DFT results

- Ni3GaTe2 (space group P63/mmc), (0001) surface: RPBE RPBE Ead(COOH) -0.63 eV, RPBE Ead(HCOO) -0.92 eV, E_ads(COOH) − E_ads(HCOO) (RPBE) 0.29 eV
- PdPbBi(1 1 0) surface (space group F4̄3m, no. 216): RPBE RPBE Ead(COOH) 0.00 eV, RPBE Ead(HCOO) -0.36 eV, E_ads(COOH) − E_ads(HCOO) (RPBE) 0.37 eV
- Cu₂Au₉Be(0 0 1) surface (space group Cmcm, no. 63): RPBE RPBE Ead(COOH) -0.05 eV, RPBE Ead(HCOO) -0.22 eV, E_ads(COOH) − E_ads(HCOO) (RPBE) 0.16 eV
- Mn₄FeGeB₂(0 0 1) surface (space group I4/mcm, no. 140), slab: large: RPBE RPBE Ead(COOH) -0.63 eV, RPBE Ead(HCOO) -1.02 eV, E_ads(COOH) − E_ads(HCOO) (RPBE) 0.39 eV
- Fe5Si (space group P-3m1), (01-12) surface, slab: large: RPBE RPBE Ead(COOH) -1.03 eV, RPBE Ead(HCOO) -1.34 eV, E_ads(COOH) − E_ads(HCOO) (RPBE) 0.31 eV
- Ag₂CuGaS₄(1 1 0) surface (space group I4̄2m, no. 121), slab: large: RPBE RPBE Ead(COOH) -0.68 eV, RPBE Ead(HCOO) 0.03 eV, E_ads(COOH) − E_ads(HCOO) (RPBE) -0.70 eV
- CoTeSe (space group P21/c), (100) surface, slab: large: RPBE RPBE Ead(COOH) -0.05 eV, RPBE Ead(HCOO) -0.17 eV, E_ads(COOH) − E_ads(HCOO) (RPBE) 0.11 eV
- ReCoAlSi (space group F-43m), (110) surface, slab: large: RPBE RPBE Ead(COOH) -1.32 eV, RPBE Ead(HCOO) -1.73 eV, E_ads(COOH) − E_ads(HCOO) (RPBE) 0.41 eV